Calculated properties

At the DFT-PBEsol level, AlInGa4PAs5 (Pmm2, orthorhombic) shows a H_V (empirical estimate) of 6.097 GPa, a longitudinal sound velocity v_l (polycrystalline) of 4.992 km s⁻¹, a transverse elastic wave velocity in the polycrystal of 2.857 km s⁻¹ and a Debye temperature derived from elastic moduli of 331.7 K. At the DFT-PBEsol level, In2GaAlSbP3 (P1) shows a H_V (empirical estimate) of 5.298 GPa, a longitudinal sound velocity v_l (polycrystalline) of 4.993 km s⁻¹, a transverse elastic wave velocity in the polycrystal of 2.772 km s⁻¹ and a Debye temperature derived from elastic moduli of 316.1 K.